DFT results

Within PBEsol, neutral antisite W on the Rh sublattice in W₂Rh₃Co₃ (P6̄m2, hexagonal) (24-atom simulation cell) is found to have a density of states N(E) averaged over approximately EF ± 0.4 eV of 0.859 states/eV per atom, a spin polarisation of the electronic states near the Fermi level of -0.84 %, a net magnetic moment of the simulation cell (spin only) of 1.058 μB and a largest atomic spin magnetic moment of 0.173 μB.
Within PBEsol, Li substituting for Cu in Rh4CuAl3 (Pmmm) (1 in 4) is found to have a density of states N(E) averaged over approximately EF ± 0.4 eV of 0.385 states/eV per atom.
A neutral vacancy on the Te sublattice in MgPd₅Te (P4/mmm, tetragonal) (28-atom simulation cell) was studied in mBEEF, where its density of states N(E) averaged over approximately EF ± 0.4 eV equals 0.521 states/eV per atom.
Within r2SCAN, Ti₅VN₃ (Cmmm, orthorhombic) is found to have a density of states N(E) averaged over approximately EF ± 0.4 eV of 0.514 states/eV per atom.
A neutral vacancy on the Y sublattice (site 2 of 3) in Y₅RuIn₄ (P4/mmm, tetragonal) (40-atom simulation cell) was studied in PBEsol, where its density of states N(E) averaged over approximately EF ± 0.4 eV equals 0.623 states/eV per atom.
Within PBEsol, a substitutional Ge impurity at the Al site (14-fold site) in V₂Al₃ (C2/m, monoclinic) (x_Ge = 11.1%) (remark: doubtful: the average over energy may be far from the value at the Fermi level itself, and can even change the other way) is found to have a density of states N(E) averaged over approximately EF ± 0.4 eV of 0.499 states/eV per atom.
Within HSE06, Hf3VC2As2 (P3m1) is found to have a density of states N(E) averaged over approximately EF ± 0.4 eV of 0.354 states/eV per atom.
Within PBEsol, SrSnZnSb₂ (Cmc2₁, orthorhombic) is found to have a density of states N(E) averaged over approximately EF ± 0.4 eV of 0.192 states/eV per atom.